Calculated properties

Mn2O4Ti (#74) by r2SCAN+U => mass per unit volume 4.51 g/cm^3, ΔE vs. competing phases 25 meV atom⁻¹; vs experiment: Mn2O4Ti (β, cubic spinel, Fd-3m): density = 4.49 g/cm³ (X-ray density)
CuHgMn2 (#225) by r2SCAN meta-GGA => E_f 0.06 eV/atom
F2Sr (#189), (11-20) face by r2SCAN meta-GGA => surface energy per unit area 0.68 J m-2; vs experiment: F2Sr (fluorite, Fm-3m): surface energy = 0.42 J/m² (controlled cleavage)
CoP4Sr5 (#115) by r2SCAN meta-GGA => calculated bandgap 0.43 eV
CdGa2O2 (#14) by r2SCAN meta-GGA => E_f -1.39 eV/atom
Ni9Sn (P4/m), (111) surface by r2SCAN meta-GGA => surface energy per unit area 1.98 J m-2
La2O6ScTb (#14), nonmagnetic calculation by r2SCAN+U => mass per unit volume 6.64 g/cm^3
CoFeSiTi (#216), (331) face by r2SCAN meta-GGA => surface energy per unit area 2.50 J m-2